compound	symmetry	theory	theoretical least direct gap by G0W0 with spin-orbit coupling [eV]	theoretical excess of the least direct gap over the band gap by G0W0 with spin-orbit coupling [eV]
SnIrSe	P21/c	G₀W₀@r²SCAN (with r²SCAN's spin-orbit coupling added)	1.10	0.26